Relaxed structures from a DFT study of the aqueous cleavage of the B-N bond of B(NH2)2-NHB(NH2)2 (a cluster model of boron nitride) by HF2⁻; 3 further explicit waters

They can include metastable forms and fragments. Learned potentials proposed many of the starting structures.

The reactants' complex (2 B, 2 F, 16 H, 5 N and 3 O atoms, charge -1, singlet), relaxed in B3LYP-D4 in a continuum of water:
28
pbc="F F F"
N -2.032 1.183 -2.226
B -1.058 0.689 -1.308
N -0.324 -0.505 -1.63
N -0.888 1.408 -0.05
B -0.21 1.222 1.186
N -0.299 2.148 2.243
N 0.651 -0.005 1.448
F 2.35 -0.749 -0.479
F -0.44 -2.358 1.878
O 2.526 1.774 -1.18
O 1.717 -3.178 0.503
O -1.979 -2.448 -0.235
H -2.204 0.755 -3.129
H -2.653 1.957 -2.017
H -0.381 -0.838 -2.589
H 0.609 -0.672 -1.245
H -1.453 2.257 -0.032
H 0.173 2.029 3.133
H -0.852 2.998 2.184
H 1.334 -0.232 0.678
H 0.099 -0.906 1.607
H 0.916 -2.939 1.031
H 1.616 2.085 -1.064
H 2 -2.322 0.103
H 1.211 0.118 2.297
H 2.485 0.812 -0.935
H -1.46 -1.811 -0.78
H -1.453 -2.472 0.608

The products' complex (2 B, 2 F, 16 H, 5 N and 3 O atoms, charge -1, singlet), relaxed in B3LYP-D4 in a continuum of water:
28
pbc="F F F"
N -1.618 -1.952 -0.585
B -0.868 -2.22 0.617
N 0.518 -2.631 0.505
N -1.444 -1.982 1.897
B 1.16 0.633 -1.039
N -0.429 0.873 -1.011
N 1.488 -0.186 -2.25
F 1.723 1.995 -1.071
F -1.348 2.482 1.067
O 0.524 1.273 2.449
O 1.607 0.042 0.204
O 0.278 4.194 -0.028
H -1.326 -2.36 -1.468
H -2.626 -1.832 -0.537
H 0.824 -3.092 -0.348
H 0.978 -3.027 1.321
H -0.909 -2.035 2.757
H -0.762 1.303 -1.879
H -0.916 -0.038 -0.918
H 2.477 -0.43 -2.303
H -2.363 -1.57 2.016
H 1.234 0.252 -3.136
H 0.965 0.814 1.696
H -0.221 1.755 2.002
H 1.311 -0.894 0.284
H 0.883 3.552 -0.443
H -0.751 1.478 -0.223
H -0.386 3.603 0.424

An intermediate (2 B, 2 F, 16 H, 5 N and 3 O atoms, charge -1, singlet), relaxed in B3LYP-D4 in a continuum of water:
28
pbc="F F F"
N 2.093 1.132 1.588
B 2.052 0.13 0.563
N 2.945 0.262 -0.58
N 1.095 -0.932 0.6
B -0.171 -0.998 1.4
N -0.953 -2.265 1.14
N -1.138 0.253 1.027
F 0.097 -0.76 2.823
F -1.351 0.499 -1.727
O 0.996 1.582 -2.317
O -1.632 -2.155 -1.572
O -3.402 2.091 -1.641
H 1.57 1.036 2.451
H 2.804 1.854 1.617
H 3.788 0.823 -0.486
H 3.122 -0.561 -1.151
H 1.109 -1.552 -0.205
H -0.389 -3.098 1.315
H -1.788 -2.348 1.723
H -0.723 1.134 1.345
H -1.267 0.335 -0.004
H -1.409 -2.256 -0.602
H 1.67 1.157 -1.737
H -1.545 -1.183 -1.718
H -2.064 0.188 1.463
H 0.135 1.154 -2.078
H -2.604 1.495 -1.683
H -3.038 2.984 -1.552

An intermediate (2 B, 2 F, 16 H, 5 N and 3 O atoms, charge -1, singlet), relaxed in B3LYP-D4 in a continuum of water:
28
pbc="F F F"
N 2.512 -0.174 1.699
B 1.642 -0.174 0.591
N 2.064 -0.421 -0.738
N 0.178 0.15 0.821
B -0.836 -1.122 0.908
N -0.867 -1.851 -0.416
N -2.2 -0.606 1.309
F -0.227 -1.942 1.965
F -0.586 2.094 -1.148
O 1.958 2.605 -1.403
O -0.674 -0.146 -2.602
O -3.024 1.558 -0.24
H 3.499 -0.397 1.625
H 2.2 0.001 2.648
H 2.996 -0.762 -0.951
H 1.407 -0.508 -1.508
H -0.16 0.802 0.086
H -0.056 -2.458 -0.545
H -1.691 -2.45 -0.496
H -2.908 -1.342 1.266
H -2.211 -0.256 2.269
H 0.974 2.48 -1.32
H 2.294 1.706 -1.233
H -2.155 1.839 -0.618
H -0.794 -0.785 -1.839
H -0.641 0.731 -2.15
H 0.079 0.665 1.702
H -2.773 0.764 0.316

An intermediate (2 B, 2 F, 16 H, 5 N and 3 O atoms, charge -1, singlet), relaxed in B3LYP-D4 in a continuum of water:
28
pbc="F F F"
N 0.166 2.808 1.429
B 0.811 1.67 0.904
N 2.206 1.547 0.749
N -0.051 0.495 0.472
B -0.449 0.437 -1.069
N -1.225 -0.909 -1.291
N 0.759 0.51 -1.952
F -1.414 1.486 -1.27
F 1.058 -1.859 1.162
O -1.341 -2.666 1.956
O -3.037 -1.124 0.576
O 2.5 -1.493 -1.008
H 0.668 3.636 1.732
H -0.841 2.879 1.527
H 2.645 0.723 0.352
H 2.854 2.287 0.994
H 0.424 -0.411 0.737
H -1.635 -0.94 -2.229
H -2.041 -1.031 -0.549
H 0.522 0.38 -2.937
H 1.261 1.396 -1.882
H -0.606 -1.723 -1.214
H -1.991 -2.097 1.443
H -0.444 -2.379 1.65
H -0.928 0.502 1.003
H -3.812 -1.635 0.301
H 2.01 -1.705 -0.172
H 1.932 -0.783 -1.415
